| Compound | Space group | System | Theory | Remark | Result |
|---|---|---|---|---|---|
| CLi | Immm | - | PBE+D3(BJ) | - | theoretical smallest direct gap 3.411 eV |
| AsBiRb6 | P4/mmm | - | PBEsol | - | formation energy -0.3 eV per atom |
| rhombohedral vanadium trioxide | - | uniaxial strain ε = +3% along [0001] | PBE | - | mean transverse strain 1.059 % |
| GaHgInTe4 | I-4 | - | r2SCAN | - | electron effective mass 0.11 electron masses |
| Ga2InN3 | Imm2 | P = 1 GPa | PBEsol | - | volume 13 Å³ per atom |
| NbReS2Se2 | R3m | - | optB88-vdW | - | density of states within about 0.2 eV of the Fermi level 0.734 states/eV per atom |
| RhRu3 | Pm-3m | - | optB86b-vdW | - | density of states within about 0.2 eV of the Fermi level 0.981 states/eV per atom; mean Fermi velocity 6.151 10⁵ m/s |
| MgZnCl4 | P-4m2 | - | r2SCAN+D3(BJ) | - | formation energy -1.7 eV per atom |
| BiCr2O6Y | R3 | biaxial ε∥ = +3.6%, (0001) plane | PBE | - | theoretical band gap 1.0 eV |
| ZnCdTe2 | I-42d | - | PBE | doubtful: it includes the strain energy of another functional's geometry | energy relative to the P-4m2 structure -9.12 meV/atom |
| Sr6Co2Rh3O15 | R32 | - | r2SCAN | - | magnetic moment 0.1 μB per atom |
| Hf2O9SnSr3 | P4/mmm | - | r2SCAN | - | lattice constant a 4.099 Å; lattice constant c 12.24 Å; density 7.123 g/cm³; mean distance to the nearest neighbour 2.210 Å; shortest distance from Sn to its first shell of neighbours 2.023 Å; longest distance from Sn to its first shell of neighbours 2.050 Å |
| FeS4Ta | Cmmm | - | LDA | doubtful: it includes the strain energy of another functional's geometry | formation energy -0.8 eV per atom |
| AlNb | Cmmm | - | r2SCAN | - | density of states within about 0.2 eV of the Fermi level 0.400 states/eV per atom |
| copper(II) oxide (CuO) | P42/mmc | biaxial ε∥ = +1.6%, (001) plane | rSCAN | - | density of states within about 0.2 eV of the Fermi level 0.521 states/eV per atom; mean Fermi velocity 3.151 10⁵ m/s |
| O5TaV | P21/m | biaxial ε∥ = +2.4%, (001) plane | PET-OMAD-S+D3(BJ) (machine-learned potential) | - | energy relative to the unstrained cell 11.76 meV/atom; mean in-plane stress, positive in tension 6.623 GPa |
| Li4P4PbSi | Amm2 | - | PBE | - | density of states within about 0.2 eV of the Fermi level 0.220 states/eV per atom |
| SSb2Te2 | - | nanosheet, strained +1.5% along both in-plane axes | PBE+D3 | - | lowest optical phonon at the zone centre (negative if imaginary) 32.03 cm⁻¹ |
| ScGaO3 | P63/mmc | +2% biaxial strain in the (0001) plane, other dimensions held | PBEsol | - | electron effective mass 0.36 electron masses |
| BaFe2O6Ti | P4/mmm | - | PW91 | - | magnetic moment 0.6 μB per atom |
| BaAl2SnO6 | R32 | - | HSE06 | - | theoretical smallest direct gap 1.676 eV |
| Ge5Si3 | P3m1 | - | PET-MAD-S 1.6 (machine-learned potential) | without LO-TO splitting | highest zone-center phonon 475 cm⁻¹ |
| In2STe | Fmmm | - | SCAN | doubtful: it includes the strain energy of another functional's geometry | formation energy -0.4 eV per atom |
| Co10NiPd5 | Pm | - | PBEsol | - | shortest distance from Pd to its first shell of neighbours 2.525 Å; longest distance from Pd to its first shell of neighbours 2.711 Å |
| Nb2O5 | Cmmm | -2.4% uniaxial strain along [100] | PBE | - | energy relative to the unstrained cell 5.526 meV/atom; uniaxial stress, positive in tension -5.138 GPa |
| AlGaO3 | Cm | biaxial ε∥ = -1%, (001) plane | PBE | - | electron effective mass 0.31 electron masses |
| S3SeW2 | - | nanosheet, uniaxial ε = +2% along the shortest lattice translation | HSE06 | - | theoretical band gap 2.2 eV |
| FeCoNi2 | Pmm2 | -3% biaxial strain in the (001) plane | PET-OMat-S (machine-learned potential) | - | energy relative to the unstrained cell 15.96 meV/atom; mean in-plane stress, positive in tension -8.248 GPa |
| Hg4SSeTe2 | P3m1 | - | r2SCAN | - | volume 32 Å³ per atom |
| ZrSnS4 | P-4m2 | - | PBEsol | - | density 4.450 g/cm³; mean distance to the nearest neighbour 2.511 Å; lattice constant a 4.350 Å; lattice constant c 6.669 Å; mean distance from the Zr site to its 4 nearest neighbours 2.477 Å |
| zinc-blende SiGe | F-43m | -1.2% biaxial strain in the (110) plane | HSE06 | - | theoretical smallest direct gap 2.291 eV |
| NiO2Tl | P63/mmc | - | PBE+U | - | magnetic moment 0.3 μB per atom |